Computed values

Hf6C2O in No. 162 was studied in HSE06 hybrid DFT, where its formation energy equals -1.0 eV/atom.
Within mBEEF, BaZrN2 in I-42d is found to have a hole mass (harmonic mean over directions) of 0.844 m_e.
Within DFT (PBEsol), the Ta-Nb-W compound Ta4NbW5 in No. 123 is found to have a formation energy of -0.1 eV/atom.
the zinc thallium aluminum sulfide ZnTlAlS4 in No. 82 was studied in DFT (PBEsol), where its elastic constant C33 equals 55.98 GPa, its elastic constant C44 equals 25.56 GPa, its Poisson's ratio (Hill average) equals 0.271, its longitudinal speed of sound in a polycrystal equals 3.874 km/s, its transverse speed of sound in a polycrystal equals 2.170 km/s and its elastic Debye temperature equals 256.1 K.